First-principles data

Boltzmann equation in r2SCAN, with Hg's mass set to 65.4 predicts that HgZnSe2 (Pna21) (temperature: 300, mass of: Hg, mass: 65.4) has a share of the lattice thermal conductivity that is tunnelling between modes at 300 K by the Boltzmann equation in r2SCAN, with one element's mass changed of 11.00 %, a share of the heat-carrying phonons' scattering that is by four-phonon collisions at 300 K by the Boltzmann equation in r2SCAN, with one element's mass changed of 28.0 %, a free path beyond which half of the heat is carried at 300 K by the Boltzmann equation in r2SCAN, with one element's mass changed of 23.4 nm, a lattice thermal conductivity along a at 300 K by the Boltzmann equation in r2SCAN, with one element's mass changed of 1.53 W/(m K), a lattice thermal conductivity along b at 300 K by the Boltzmann equation in r2SCAN, with one element's mass changed of 1.73 W/(m K) and a lattice thermal conductivity along c at 300 K by the Boltzmann equation in r2SCAN, with one element's mass changed of 1.70 W/(m K).
Boltzmann equation in r2SCAN, with Rh's mass set to 58.9 predicts that spinel MgRh2O4 (Fd-3m) (temperature: 300, mass of: Rh, mass: 58.9) has a share of the lattice thermal conductivity that is tunnelling between modes at 300 K by the Boltzmann equation in r2SCAN, with one element's mass changed of 1.22 %, a share of the heat-carrying phonons' scattering that is by four-phonon collisions at 300 K by the Boltzmann equation in r2SCAN, with one element's mass changed of 2.9 %, a free path beyond which half of the heat is carried at 300 K by the Boltzmann equation in r2SCAN, with one element's mass changed of 147.8 nm, a lattice thermal conductivity along a at 300 K by the Boltzmann equation in r2SCAN, with one element's mass changed of 59.43 W/(m K), a lattice thermal conductivity along b at 300 K by the Boltzmann equation in r2SCAN, with one element's mass changed of 59.43 W/(m K) and a lattice thermal conductivity along c at 300 K by the Boltzmann equation in r2SCAN, with one element's mass changed of 59.43 W/(m K).
Boltzmann equation in r2SCAN, with Hf's mass set to 48 predicts that rhombohedral HfNb3O6 (R-3) (temperature: 300, grain: 50, mass of: Hf, mass: 48.0) has a share of the lattice thermal conductivity that is tunnelling between modes at 300 K by the Boltzmann equation in r2SCAN, with one element's mass changed of 1.84 %, a share of the heat-carrying phonons' scattering that is by four-phonon collisions at 300 K by the Boltzmann equation in r2SCAN, with one element's mass changed of 2.1 %, a free path beyond which half of the heat is carried at 300 K by the Boltzmann equation in r2SCAN, with one element's mass changed of 137.4 nm, a lattice thermal conductivity along a at 300 K by the Boltzmann equation in r2SCAN, with one element's mass changed of 13.94 W/(m K), a lattice thermal conductivity along b at 300 K by the Boltzmann equation in r2SCAN, with one element's mass changed of 13.94 W/(m K) and a lattice thermal conductivity along c at 300 K by the Boltzmann equation in r2SCAN, with one element's mass changed of 16.30 W/(m K).
Boltzmann equation in r2SCAN, with Na's mass set to 6.9 predicts that rhombohedral Na6LaSb3 (R-3m) (temperature: 300, mass of: Na, mass: 6.9) has a share of the lattice thermal conductivity that is tunnelling between modes at 300 K by the Boltzmann equation in r2SCAN, with one element's mass changed of 26.00 %, a share of the heat-carrying phonons' scattering that is by four-phonon collisions at 300 K by the Boltzmann equation in r2SCAN, with one element's mass changed of 22.0 %, a free path beyond which half of the heat is carried at 300 K by the Boltzmann equation in r2SCAN, with one element's mass changed of 8.9 nm, a lattice thermal conductivity along a at 300 K by the Boltzmann equation in r2SCAN, with one element's mass changed of 1.06 W/(m K), a lattice thermal conductivity along b at 300 K by the Boltzmann equation in r2SCAN, with one element's mass changed of 1.06 W/(m K) and a lattice thermal conductivity along c at 300 K by the Boltzmann equation in r2SCAN, with one element's mass changed of 0.79 W/(m K).
Boltzmann equation in r2SCAN, with Si's mass set to 74 predicts that tetragonal Zn2SnSiP4 (I-4) (temperature: 300, mass of: Si, mass: 74.0) has a share of the lattice thermal conductivity that is tunnelling between modes at 300 K by the Boltzmann equation in r2SCAN, with one element's mass changed of 0.27 %, a share of the heat-carrying phonons' scattering that is by four-phonon collisions at 300 K by the Boltzmann equation in r2SCAN, with one element's mass changed of 9.1 %, a free path beyond which half of the heat is carried at 300 K by the Boltzmann equation in r2SCAN, with one element's mass changed of 441.7 nm, a lattice thermal conductivity along a at 300 K by the Boltzmann equation in r2SCAN, with one element's mass changed of 32.69 W/(m K), a lattice thermal conductivity along b at 300 K by the Boltzmann equation in r2SCAN, with one element's mass changed of 32.69 W/(m K) and a lattice thermal conductivity along c at 300 K by the Boltzmann equation in r2SCAN, with one element's mass changed of 30.79 W/(m K).
Boltzmann equation in r2SCAN, with Au's mass set to 63.5 gives rhombohedral AuScO2 (R-3m) (temperature: 300, mass of: Au, mass: 63.5) a share of the lattice thermal conductivity that is tunnelling between modes at 300 K by the Boltzmann equation in r2SCAN, with one element's mass changed of 0.71 %, a share of the heat-carrying phonons' scattering that is by four-phonon collisions at 300 K by the Boltzmann equation in r2SCAN, with one element's mass changed of 19.1 %, a free path beyond which half of the heat is carried at 300 K by the Boltzmann equation in r2SCAN, with one element's mass changed of 84.1 nm, a lattice thermal conductivity along a at 300 K by the Boltzmann equation in r2SCAN, with one element's mass changed of 16.37 W/(m K), a lattice thermal conductivity along b at 300 K by the Boltzmann equation in r2SCAN, with one element's mass changed of 16.37 W/(m K) and a lattice thermal conductivity along c at 300 K by the Boltzmann equation in r2SCAN, with one element's mass changed of 29.65 W/(m K).
Boltzmann equation in r2SCAN+rVV10, with Tl's mass set to 114.8 predicts that TlIn3P4 (P-43m) (temperature: 300, mass of: Tl, mass: 114.8) has a share of the lattice thermal conductivity that is tunnelling between modes at 300 K by the Boltzmann equation in r2SCAN, with one element's mass changed of 0.62 %, a share of the heat-carrying phonons' scattering that is by four-phonon collisions at 300 K by the Boltzmann equation in r2SCAN, with one element's mass changed of 34.5 %, a free path beyond which half of the heat is carried at 300 K by the Boltzmann equation in r2SCAN, with one element's mass changed of 406.8 nm, a lattice thermal conductivity along a at 300 K by the Boltzmann equation in r2SCAN, with one element's mass changed of 33.91 W/(m K), a lattice thermal conductivity along b at 300 K by the Boltzmann equation in r2SCAN, with one element's mass changed of 33.91 W/(m K) and a lattice thermal conductivity along c at 300 K by the Boltzmann equation in r2SCAN, with one element's mass changed of 33.91 W/(m K).
Boltzmann equation in r2SCAN, with Nb's mass set to 180.9 predicts that hexagonal BiTaNb2S6 (P6322) (temperature: 300, mass of: Nb, mass: 180.9) has a share of the lattice thermal conductivity that is tunnelling between modes at 300 K by the Boltzmann equation in r2SCAN, with one element's mass changed of 2.01 %, a share of the heat-carrying phonons' scattering that is by four-phonon collisions at 300 K by the Boltzmann equation in r2SCAN, with one element's mass changed of 6.2 %, a free path beyond which half of the heat is carried at 300 K by the Boltzmann equation in r2SCAN, with one element's mass changed of 58.1 nm, a lattice thermal conductivity along a at 300 K by the Boltzmann equation in r2SCAN, with one element's mass changed of 9.90 W/(m K), a lattice thermal conductivity along b at 300 K by the Boltzmann equation in r2SCAN, with one element's mass changed of 9.90 W/(m K) and a lattice thermal conductivity along c at 300 K by the Boltzmann equation in r2SCAN, with one element's mass changed of 2.90 W/(m K).
Boltzmann equation in r2SCAN+rVV10, with P's mass set to 1 predicts that In2AsP (P-4m2) (temperature: 300, mass of: P, mass: 1.0) has a share of the lattice thermal conductivity that is tunnelling between modes at 300 K by the Boltzmann equation in r2SCAN, with one element's mass changed of 0.00 %, a share of the heat-carrying phonons' scattering that is by four-phonon collisions at 300 K by the Boltzmann equation in r2SCAN, with one element's mass changed of 24.0 %, a free path beyond which half of the heat is carried at 300 K by the Boltzmann equation in r2SCAN, with one element's mass changed of 1071.1 nm, a lattice thermal conductivity along a at 300 K by the Boltzmann equation in r2SCAN, with one element's mass changed of 37.67 W/(m K), a lattice thermal conductivity along b at 300 K by the Boltzmann equation in r2SCAN, with one element's mass changed of 37.67 W/(m K) and a lattice thermal conductivity along c at 300 K by the Boltzmann equation in r2SCAN, with one element's mass changed of 35.01 W/(m K).
Boltzmann equation in r2SCAN, with Al's mass set to 58.9 gives calcite-type aluminum orthoborate (R-3c) (temperature: 300, grain: 20, mass of: Al, mass: 58.9) a share of the lattice thermal conductivity that is tunnelling between modes at 300 K by the Boltzmann equation in r2SCAN, with one element's mass changed of 1.36 %, a share of the heat-carrying phonons' scattering that is by four-phonon collisions at 300 K by the Boltzmann equation in r2SCAN, with one element's mass changed of 2.3 %, a free path beyond which half of the heat is carried at 300 K by the Boltzmann equation in r2SCAN, with one element's mass changed of 54.6 nm, a lattice thermal conductivity along a at 300 K by the Boltzmann equation in r2SCAN, with one element's mass changed of 27.50 W/(m K), a lattice thermal conductivity along b at 300 K by the Boltzmann equation in r2SCAN, with one element's mass changed of 27.50 W/(m K) and a lattice thermal conductivity along c at 300 K by the Boltzmann equation in r2SCAN, with one element's mass changed of 26.35 W/(m K).
Boltzmann equation in r2SCAN, with Rb's mass set to 39.1 gives monoclinic RbMgAlP2 (P2/m) (temperature: 300, mass of: Rb, mass: 39.1) a share of the lattice thermal conductivity that is tunnelling between modes at 300 K by the Boltzmann equation in r2SCAN, with one element's mass changed of 2.17 %, a share of the heat-carrying phonons' scattering that is by four-phonon collisions at 300 K by the Boltzmann equation in r2SCAN, with one element's mass changed of 9.5 %, a free path beyond which half of the heat is carried at 300 K by the Boltzmann equation in r2SCAN, with one element's mass changed of 26.7 nm, a lattice thermal conductivity along a at 300 K by the Boltzmann equation in r2SCAN, with one element's mass changed of 6.18 W/(m K), a lattice thermal conductivity along b at 300 K by the Boltzmann equation in r2SCAN, with one element's mass changed of 8.04 W/(m K) and a lattice thermal conductivity along c at 300 K by the Boltzmann equation in r2SCAN, with one element's mass changed of 2.74 W/(m K).
Boltzmann equation in r2SCAN, with Ge's mass set to 27 predicts that Al2GeO5 (C2/c) (temperature: 300, mass of: Ge, mass: 27.0) has a share of the lattice thermal conductivity that is tunnelling between modes at 300 K by the Boltzmann equation in r2SCAN, with one element's mass changed of 3.95 %, a share of the heat-carrying phonons' scattering that is by four-phonon collisions at 300 K by the Boltzmann equation in r2SCAN, with one element's mass changed of 3.5 %, a free path beyond which half of the heat is carried at 300 K by the Boltzmann equation in r2SCAN, with one element's mass changed of 38.3 nm, a lattice thermal conductivity along a at 300 K by the Boltzmann equation in r2SCAN, with one element's mass changed of 18.67 W/(m K), a lattice thermal conductivity along b at 300 K by the Boltzmann equation in r2SCAN, with one element's mass changed of 19.35 W/(m K) and a lattice thermal conductivity along c at 300 K by the Boltzmann equation in r2SCAN, with one element's mass changed of 18.47 W/(m K).